First-principles data

PBE predicts that BaSrCrBiSe6 (F-43m) has a density of states within about 0.2 eV of the Fermi level of 0.883 states/eV per atom, a spin polarisation near the Fermi level of 46.45 % and a largest spin moment on one atom of 2.445 μB.